Calculations on MoOCl₄ on O-terminated TiN(111), with 1 ML O in the next-layer N sites and 1/3 of the O atoms capped by H (adsorbed as the whole molecule, 1.08 per square nanometre) with vdW-DF2 (remark: not checked against measurements; an idealized termination; a bond of the surface opens) yield an adsorption energy E_ads (negative = exothermic) of -2.21 eV.
Calculations on tmeda adsorbed on Al/Ni-terminated NiAl(110) (tmeda: tetramethylethylenediamine) with RPBE//rev-vdW-DF2 (remark: the same calculation in rev-vdW-DF2 missed its lab check) yield an E_ads (negative if bound) of 0.15 eV and a formation energy relative to CH₄(g), NH₃(g) and H₂(g) of 7.31 eV.
Calculations on XeF₂ adsorbate on the clean (110) face of rutile-structured SnO₂ (adsorbed as the whole molecule, 0.78 per square nanometre) with ωB97M-V//r2SCAN+rVV10 (remark: not checked against measurements; depends on the slab's thickness; at best metastable, as a reacted form is lower in r2SCAN+rVV10) yield an adsorption energy E_ads (negative = exothermic) of -1.38 eV.
Calculations on WOCl₄ adsorbed on bare TiSi₂(001), Strukturbericht type C54 (adsorbed as the whole molecule, 0.64 per square nanometre) with r2SCAN+rVV10 (remark: not checked against measurements; the thin slab distorts; the surface is metastable, as it has a lower form) yield an adsorption energy E_ads (negative = exothermic) of -5.96 eV.
Calculations on AlMe3 adsorbed on amorphous Si3N4 with 4.3 NH2 and 4.3 NH per nm² (adsorbed as the whole molecule, 0.86 per square nanometre) with RPBE-D3//r2SCAN+rVV10 (remark: not checked against measurements; one small patch, and a learned potential made the glass; counts from the monomer, though the vapour can be largely dimers; the surface is metastable, as it has a lower form) yield an adsorption energy E_ads (negative = exothermic) of -1.50 eV.
With rev-vdW-DF2, we obtain for TiCl4 adsorbed on bare Re(0001) (coverage 0.95 per nm², intact) (remark: the same calculation in r2SCAN+rVV10 missed its lab check) an adsorption energy E_ads (negative = exothermic) of -2.75 eV.
With ωB97M-V//r2SCAN+rVV10, we obtain for Ta(NMe2)5 adsorbed on hydroxylated monoclinic HfO2(-111), with 2.3 terminal OH and 2.3 bridging OH per nm² (coverage 0.76 per nm², intact) (remark: not checked against measurements; at best metastable, as a reacted form is lower in r2SCAN+rVV10) an adsorption energy E_ads (negative = exothermic) of -1.62 eV.
With vdW-DF2, we obtain for CH₄ on clean Pt(111) (adsorbed as the whole molecule, 0.94 per square nanometre) (remark: the same calculation in r2SCAN+rVV10 missed its lab check) an adsorption energy E_ads (negative = exothermic) of -0.15 eV.
With r2SCAN+rVV10, we obtain for MoCl₅ on amorphous SiO₂ bearing 4.1 nm⁻² F (adsorbed as the whole molecule, 0.69 per square nanometre) (remark: not checked against measurements; one small patch, and a learned potential made the glass; the surface is metastable, as it has a lower form) an adsorption energy E_ads (negative = exothermic) of -0.68 eV.
With HSE06-D3//r2SCAN+rVV10, we obtain for HF adsorbed on Si(100)-(2×1) with one OH and one H per dimer, all OH on the same side of the row (adsorbed as the whole molecule, 0.85 per square nanometre) (remark: not checked against measurements) an adsorption energy E_ads (negative = exothermic) of -0.69 eV.
Calculations on Hf(OtBu)4 adsorbed on Mo(110), with half a layer of O in threefold hollows (2×1) (adsorbed as the whole molecule, 0.55 per square nanometre) with r2SCAN+rVV10 (remark: not checked against measurements; at best metastable, as a reacted form is lower in r2SCAN+rVV10) yield an adsorption energy E_ads (negative = exothermic) of -1.69 eV.
Calculations on pyrrole adsorbed on fluorinated α-Al2O3(0001), with 15.3 bridging F per nm² (coverage 0.73 per nm², intact) with HSE06-D3//r2SCAN+rVV10 (remark: not checked against measurements) yield an adsorption energy E_ads (negative = exothermic) of -0.39 eV.
Calculations on pyridine adsorbed on W(110), with half a layer of O in threefold hollows (2×1) (coverage 0.88 per nm², intact) with r2SCAN+rVV10 (remark: not checked against measurements) yield an adsorption energy E_ads (negative = exothermic) of -1.29 eV.
With r2SCAN+rVV10, we obtain for SiMe3(NMe2) adsorbed on bare GaN(10-10) (adsorbed as the whole molecule, 1.01 per square nanometre) (remark: not checked against measurements; at best metastable, as a reacted form is lower in r2SCAN+rVV10) an adsorption energy E_ads (negative = exothermic) of -1.74 eV.
With rev-vdW-DF2, we obtain for O₂ on EtCp-precovered Ir(111) (1.9 EtCp/nm²) (A = 1.61 nm²) (remark: this method missed its lab check on clean surfaces) an E_ads (negative if bound) of -1.69 eV.
Calculations on Ru(C2H5)Cp(CO)2 adsorbed on Ru(0001) precovered with 1.9 (Cp) per nm² (1.59 nm² cell) with RPBE//rev-vdW-DF2 (remark: the same calculation in rev-vdW-DF2 missed its lab check on clean surfaces) yield an E_ads (negative if bound) of 0.17 eV and a weakening of adsorption relative to the clean surface (positive if weaker) of 0.52 eV.